DFT results

monoclinic Hf₁₀PdPt (space group C2/m)
functional: TM
density of states within about 0.4 eV of the Fermi level: 1.124 states/eV per atom

orthorhombic TiNi₃Au₂ (space group Cmmm)
functional: PET-OMat-S (machine-learned potential)
formation energy: -0.27 eV/atom

monoclinic CAsF₅N₂OTe₂ (space group P2₁/c)
functional: rVV10
mean electron effective mass: 1.81 m_e

trigonal MgZnMo₂N₄ (space group P-3m1)
functional: PBEsol
remark: without LO-TO splitting
highest zone-center phonon frequency: 748 cm-1

trigonal CaAt₂ (space group P-3m1)
functional: LDA (VWN)
mean electron effective mass: 0.20 m_e

hexagonal Ti₂Se₃Te (space group P-6m2), -1.2% uniaxial strain along [0001]
functional: rev-vdW-DF2
volume: 22.8 Å³/atom

tetragonal Ni₂Pd₂GeSi (space group P4/mmm)
functional: r2SCAN
density of states within about 0.4 eV of the Fermi level: 0.450 states/eV per atom

EuCuSH (space group P4/nmm)
functional: r2SCAN
largest spin moment on one atom: 6.525 μB

MgPd4Cu4 (space group I4/mmm)
functional: PBEsol
formation energy: -0.21 eV/atom

orthorhombic Pb₃STe₂ (space group Immm)
functional: PBEsol
remark: doubtful
mean electron effective mass: 0.13 m_e

rhombohedral Li₂Ni₃As (space group R-3m)
functional: r2SCAN+rVV10
remark: doubtful: it includes the strain energy of another functional's geometry
formation energy: -0.29 eV/atom

monoclinic Ge₂SnSSe₂ (space group C2), C2 order with 56% unlike pairs
functional: PET-OMAD-S (machine-learned potential)
volume: 22.6 Å³/atom